Crystal, Symmetry, System, Method, Remark, Result
HfIrRh2 intermetallic, P4/mmm, "Ag atom occupying a Rh lattice site, 1 out of 16", PBEsol, -, DOS near EF (about ±0.4 eV) 0.826 states/eV per atom
LaAg intermetallic, Pnma, -, r²SCAN, -, DOS near EF (about ±0.4 eV) 0.929 states/eV per atom
nickel copper selenide (Ni4CuSe8), F-43m, -, HSE06, -, DOS near EF (about ±0.4 eV) 0.407 states/eV per atom
indium sulfide (In3S4), I41/amd, "Sn atom occupying an In lattice site (6-fold site), 1 out of 12", PBEsol, -, DOS near EF (about ±0.4 eV) 0.259 states/eV per atom
MgScAu4Zn2 intermetallic, R-3m, "neutral Au antisite on the Mg site, 32 atoms/cell", optB88-vdW, -, DOS near EF (about ±0.4 eV) 0.364 states/eV per atom
Mn2Rh3Ge, Cmmm, -, PBEsol, -, DOS near EF (about ±0.4 eV) 0.462 states/eV per atom; spin polarisation near the Fermi level 44.33 %; isotropic shear modulus μ (Hill approximation) 88.98 GPa; E_VRH 234.0 GPa; max. atomic spin moment ms 3.780 μ_B; ν_VRH 0.315
ZrGa2, Cmmm, "Hf substituting for Zr, 8.33% Hf", r²SCAN, "doubtful: the k-mesh, or the interpolation on it, may be too coarse", DOS near EF (about ±0.4 eV) 0.335 states/eV per atom
CGa2NSc4, P-3m1, "neutral N antisite on the Sc site (next to 3 C), 32 atoms/cell", HSE06, -, DOS near EF (about ±0.4 eV) 0.335 states/eV per atom
InGaNAs, Cm, "neutral O interstitial, 32-atom cell", PBEsol, -, DOS near EF (about ±0.4 eV) 0.138 states/eV per atom
YRhAu2 intermetallic, P4/mmm, "neutral Rh monovacancy, 32 atoms/cell", PBEsol, -, DOS near EF (about ±0.4 eV) 0.331 states/eV per atom
Y2Pt9Ag intermetallic, P4/mmm, -, HSE06, -, DOS near EF (about ±0.4 eV) 0.646 states/eV per atom
MgNbGa2 intermetallic, P4/mmm, -, HSE06, -, DOS near EF (about ±0.4 eV) 0.385 states/eV per atom
Nb3Mo13 intermetallic, Amm2, "neutral C interstitial defect, 32 atoms/cell", PBEsol, -, DOS near EF (about ±0.4 eV) 0.598 states/eV per atom
Mo3S6Se2V, Imm2, -, LDA, doubtful, DOS near EF (about ±0.4 eV) 0.311 states/eV per atom
Zr2Pd9Ag intermetallic, P4/mmm, -, HSE06, -, DOS near EF (about ±0.4 eV) 0.322 states/eV per atom
RuFeAl2, Fm-3m, "Pb substituting for Al, 1 in 16", r²SCAN, "doubtful: the cells may be in different spin or electronic states, so their differences needn't come from the stated change", DOS near EF (about ±0.4 eV) 0.547 states/eV per atom; spin polarisation near the Fermi level -58.55 %; M_tot per cell 11.77 μ_B; max. atomic spin moment ms 1.811 μ_B